* (120)-oriented CaMgOS surface (Pca2_1, orthorhombic), terminated by CaS over MgO, from the bulk band edges: hybrid DFT (HSE06) CBM depth below vacuum 1.57 eV
* (11-20)-oriented Mn2Fe(CN)6 surface (P-31m, trigonal), terminated by N (out of C2N) over a half-occupied layer of C, 2 N, 2 C (out of C2N) and Mn2Fe, from the bulk band edges: hybrid DFT (HSE06) ionization potential 9.25 eV